DD-PBE0 on HSE06 geometries predicts that an oxygen self-interstitial (O_i) in monoclinic HfO2 [P2_1/c] (charge +1, spin 1/2, about C1 symmetry, nucleus: Hf with 7 O at 2.04 to 2.29 Å, 3.58 Å from the atom with the most spin) (remark: the isotropic part lacks core polarization) has an A_iso(¹⁷⁷Hf) of -4.78 MHz and a ¹⁷⁷Hf anisotropic hyperfine parameter b (A∥ = a + 2b) of -0.08 MHz.